First-principles data

layered lithium niobite, +2% isotropic strain within the (10-10) plane | HISS | computed band gap 2.52 eV
KCsS (space group No. 129) | GW (G0W0@PBEsol) | computed smallest direct gap 3.944 eV